Computed values

Compound & Case & Method & Remark & Result \\
\hline
m-zirconium(IV) oxide & Cd_Zr defect, spin state with total moment 1 μB for defect charge -1 and 0 μB for defect charge -2 & HISS + one-dimensional multiphonon theory with HSE06 coupling & one charge is never the lowest (negative U); the host also self-traps holes; from an extrapolated curve; near or past the s-wave limit, so it only shows fast capture; such values missed their lab check badly, and real capture can be far faster & σp (direct multiphonon, 300 K, q = -2) 5e-14 cm² \\
γ-InSe (R3m) with 3.12 % of the Se atoms substituted by As, i.e. 5.3×10²⁰ As per cm³ & 3D bulk layered phase, charge-neutral ordered dopants, site bonded to 3 In, lower half of its layer along z, undoped r2SCAN+rVV10 cell, 3m dopant site, no spin-orbit & HSE06 on r²SCAN+rVV10 geometries & not checked against measurements; another form is close in energy, and other methods may prefer it & band-unfolding weight on the Fermi surface 65 %; site-projected band weight on As (Fermi surface) 15 %; replaced-atom character of the undoped band at the Fermi surface 2.2 % \\
indium gallium oxide (amorphous, 1 In per 2 Ga) & Ga atom (with a share of the trapped electrons; neighbours O at 1.92, 1.94, 2.04 and 2.21 Å; nearest metal Ga at 2.64 Å; 1.66 Å from the defect) at an O vacancy (charge 0; the missing O was bonded to 1 In and 3 Ga; nearest metals Ga at 1.6 Å, Ga at 1.7 Å, Ga at 2.3 Å, In at 2.7 Å and Ga at 3.2 Å) & HSE06 ΔSCF on r²SCAN geometries & not checked against measurements; a learned potential made the glass & XPS chemical shift ΔEb of the Ga 2p level relative to its mean in the defect-free film -0.38 eV \\
hexagonal lanthanum sesquioxide & nearest-neighbor Hf_La–Hf_La pair, charge +1, spin 1/2, about C1 symmetry, nucleus: La with 7 O at 2.40 to 2.85 Å, 5.08 Å from the atom with the most spin & DD-PBE0 on HSE06 geometries & this charge is never the stable one; the isotropic part lacks core polarization & ¹³⁹La isotropic hyperfine coupling constant -11.9 MHz; axial component T of the ¹³⁹La A-tensor (A∥ = a_iso + 2T) 3.15 MHz \\